Simulation summary

additional B atom in a-Ta₃₆Si₁₄N₅₀, in one cell, at the highest saddle of the easiest endless path, with nearby atoms N 1.54, N 1.57, Si 2.08, Ta 2.34, Ta 2.34, Ta 2.79 Å away, without zero-point energy / PBEsol on rescaled r2SCAN geometries (remark: not checked against measurements; the glass itself settled at a saddle, which makes this unsure; for H in metallic glasses such barriers are mostly above the measured ones; a learned potential made the glass) / Ea,P per atom (α-rhombohedral B as reference) 2.36 eV
an extra N atom in amorphous TiN, in one cell, at the highest saddle of the easiest endless path, with nearby atoms N 1.72, Ti 1.92, Ti 2.04, Ti 2.14 Å away, without zero-point energy / RPBE on rescaled r2SCAN geometries (remark: not checked against measurements; exchange with the host's own atoms wasn't searched, and may be easier; for H in metallic glasses such barriers are mostly above the measured ones; a learned potential made the glass) / activation energy of permeability (per atom, from N₂ gas) 1.34 eV
additional Cl atom in a-Mo₂C, mean of the supercells, without zero-point correction / r²SCAN (remark: not checked against measurements; an unconverged hop may be higher; for H in metallic glasses such barriers are mostly above the measured ones; a learned potential made the glass) / activation energy of permeability (per atom, from Cl₂ gas) 4.33 eV
additional He atom in a-Ti₃₅Si₂₂N₄₃, in one cell, at the highest saddle of the easiest endless path, with nearby atoms Si 1.95, N 1.97, N 1.99, Si 2.09, N 2.25, Ti 2.34, Ti 2.93 Å away, without zero-point energy / PBEsol on rescaled r2SCAN geometries (remark: not checked against measurements; for H in metallic glasses such barriers are mostly above the measured ones; a learned potential made the glass) / Ea,perm per atom (He gas reference) 2.55 eV / Ea,diff 2.05 eV